Simulation summary

cubic yttrium(III) oxide (Ia-3, No. 206), pair made of a germanium atom occupying an yttrium lattice site and a zirconium atom occupying an yttrium lattice site (GeY–ZrY), charge +1, spin 1/2, on the Y site with 6 O at a mean 2.28 Å and the Y site with 6 O at a mean 2.28 Å, about C1 symmetry, nucleus: O with 1 Zr at 2.00 Å and 2 Y at 2.21 to 2.30 Å, 3.04 Å from the atom with the most spin | HSE06 (remark: this charge is never the stable one) | isotropic ¹⁷O hyperfine coupling a -29.8 MHz | axial ¹⁷O hyperfine coupling b (A∥ = a + 2b) -5.83 MHz | net spin on the atom (in its Voronoi cell) 0.053 electrons | net s spin on the atom (in its PAW sphere) 0.004 electrons | net p spin on the atom (in its PAW sphere) 0.028 electrons
baddeleyite (zirconium oxide), platinum atom occupying a zirconium lattice site (PtZr), charge +2, spin 1, about C1 symmetry, nucleus: O with 3 Zr at 2.05 to 2.20 Å, 2.76 Å from the atom with the most spin | HSE06 (remark: a lower, rearranged state exists) | isotropic ¹⁷O hyperfine coupling a -4.08 MHz | axial ¹⁷O hyperfine coupling b (A∥ = a + 2b) -4.00 MHz | net spin on the atom (in its Voronoi cell) 0.044 electrons | net s spin on the atom (in its PAW sphere) 0.001 electrons | net p spin on the atom (in its PAW sphere) 0.041 electrons
α-Al2O3 (R-3c), Ga on Al's site next to Ga on Al's site, charge -1, spin 1/2, about C1 symmetry, nucleus: O with 3 Al at 1.81 to 1.92 Å and 1 Ga at 2.00 Å, 2.0 Å from the atom with the most spin | DD-PBE0 on HSE06 geometries (remark: this charge is never the stable one) | isotropic ¹⁷O hyperfine coupling a -173 MHz | axial ¹⁷O hyperfine coupling b (A∥ = a + 2b) -16.4 MHz | quadrupole coupling eQVzz/h of ¹⁷O 1.89 MHz | net spin on the atom (in its Voronoi cell) 0.108 electrons
monoclinic HfO2 (P21/c), Mg on Hf's site next to interstitial Cu, charge +2, spin 1/2, about C1 symmetry, nucleus: O with 3 Hf at 2.05 to 2.14 Å, 2.64 Å from the atom with the most spin | DD-PBE0 on HSE06 geometries | isotropic ¹⁷O hyperfine coupling a -11.1 MHz | axial ¹⁷O hyperfine coupling b (A∥ = a + 2b) -14.6 MHz | quadrupole coupling eQVzz/h of ¹⁷O -1.30 MHz | net spin on the atom (in its Voronoi cell) 0.084 electrons
ordered Hf0.5Zr0.5O2 (Pc, No. 7), tungsten atom occupying a hafnium lattice site (WHf), polar orthorhombic phase, Hf and Zr in alternate (001) planes, charge -2, spin 1, about C1 symmetry, nucleus: O with 2 Zr at 2.12 to 2.24 Å, 1 W at 2.18 Å and 1 Hf at 2.24 Å, 2.18 Å from the atom with the most spin | r²SCAN on HSE06 geometries (remark: this charge is never the stable one; in a test radical the isotropic part was over 25% off the all-electron value) | isotropic ¹⁷O hyperfine coupling a -8.17 MHz | axial ¹⁷O hyperfine coupling b (A∥ = a + 2b) 2.11 MHz
anatase TiO2 (I41/amd), N on O's site next to Y on Ti's site, charge +1, spin 1/2, about Cs symmetry, nucleus: O with 1 N at 1.34 Å and 3 Ti at 2.03 to 2.66 Å, 1.34 Å from the atom with the most spin | r²SCAN on HSE06 geometries (remark: in a test radical the isotropic part was over 25% off the all-electron value) | isotropic ¹⁷O hyperfine coupling a -45.7 MHz | axial ¹⁷O hyperfine coupling b (A∥ = a + 2b) -51.3 MHz